Calculated properties

At the r2SCAN meta-GGA level, Si (110) in Fd-3m, cubic (Si atom 1.29 Å beneath the outermost atom on one side of a slab with a stepped cut, thickness 19.2 Å, in-plane cell 7.69 Å × 10.88 Å) shows a net Bader charge of 0.03 e and a minimum Si-Si distance of 2.443 Å. According to r2SCAN meta-GGA, the (111) surface of titanium carbide TiC in Fm-3m, cubic (17.5 Å slab, with a stepped cut in a cell of 6.12 × 6.12 Å at 60°, for the Ti atom 1.40 Å below the outermost atom) (remark: r2SCAN probably overstates the clean faces' magnetism) has a net Bader charge of 1.58 e, a shortest titanium-carbon distance of 2.045 Å and an atomic magnetic moment of 0.10 Bohr magnetons. According to r2SCAN meta-GGA, the (001) surface of hafnium oxide HfO2 in P21/c, monoclinic (baddeleyite structure, axes a < b < c, β = 100°, 15.6 Å slab, cut between atomic planes 0.21 Å apart, with O outermost on both sides, reconstructed in a cell of 5.11 × 10.36 Å, on one of the slab's two faces, for the O atom 0.08 Å below the outermost atom) has a net Bader charge of -1.22 e, a d_min(O–Hf), lower of 2 distinct values of 1.927 Å and a distance from oxygen to the closest hafnium atom (greater of 2 distinct values) of 1.928 Å. According to r2SCAN meta-GGA, the (211) surface of NaCl in Fm-3m (16.0 Å slab, with a stepped cut in a cell of 7.92 × 9.69 Å, for the outermost Cl atom) has a net Bader charge of -0.88 e and a shortest chlorine-sodium distance of 2.648 Å.